DFT results

Compound & Symmetry & System & measured & Method & Theoretical energy gap [eV] \\
\hline
Ba2CaAl & P4mm & - & - & HSE06 & 0.00 \\
Pb2Si3 & R-3m & - & - & LDA & 0.00 \\
CaIr2C2 & Fddd & - & - & HSE06 & 0.00 \\
CuCsC₂ & P4/mmm, no. 123 & keeping the RbCuC₂ lattice & - & HISS+SOC & 2.94 \\
Au₂IrCoSr₈ & I4/mmm, no. 139 & - & - & HSEsol & 0.00 \\
ordered In₀.₄Al₀.₆P & I4̄m2, no. 119 & under 3 GPa & - & HSE06 & 1.99 \\
Al₂CoY & Cmcm, no. 63 & - & - & r2SCAN+SOC & 0.00 \\
La4Ag3Zn & P4/mmm & at 8 GPa & - & HSE06 & 0.00 \\
Al₆Ir₂CoNbTi₂ & Amm2, no. 38 & - & - & PBEsol & 0.00 \\
LaNiSb2 & P4/nmm & +0.5% biaxial strain in the (110) plane & - & HSE06 & 0.00 \\
AlHfZr₆ & P6̄m2, no. 187 & - & - & rev-vdW-DF2 & 0.00 \\
PtNi & Pm3̄m, no. 221 & - & Pt0.5Ni0.5 (alloy, disordered fcc, Fm-3m): band gap = 0 eV (a metal, no gap) & HSE06 & 0.00 \\
PdPt5Ge3 & Amm2 & - & - & HISS & 0.00 \\
copper(I) cyanide (CuCN) & P6mm, no. 183 & keeping the AuCN lattice & - & HSE06+D3(BJ) & 2.59 \\
ScGaSrS₄ & P4/nbm, no. 125 & keeping the SrGaAlS₄ lattice & - & r2SCAN0 & 5.07 \\
AuCaF₅ & P1̄, no. 2 & - & - & HSE06 & 4.79 \\
Au₄Sc & I4/m, no. 87 & - & - & LDA & 0.00 \\
beryllium selenide (BeSe) & P4₂/mnm, no. 136 & - & BeSe (F-43m): band gap = 4.0 eV & HSE06 & 3.77 \\
GaIn₃P₂Sb₂ & Cm, no. 8 & - & - & r2SCAN+SOC & 0.00 \\
CdSe & Fm-3m & +2% biaxial strain in the (001) plane, other dimensions held & unstrained CdSe (hexagonal, point group 6mm): band gap = 1.67 eV (single crystal, 298 K, direct) & MS-B86bl & 0.00 \\
ZnPbAs2 & R3m & on the lattice of ZnSnAs2 & - & HSE06 & 0.00 \\
Zn₂LaBaSi₂ & P3̄m1, no. 164 & biaxial ε∥ = +1%, (0001) plane & - & sX-LDA & 0.00 \\
BaMgO2 & P4/nmm & - & - & DD-r2SCANH & 5.39 \\
Ga₂In₅P₃As₄ & R3m, no. 160 & - & - & r2SCAN50 & 2.78 \\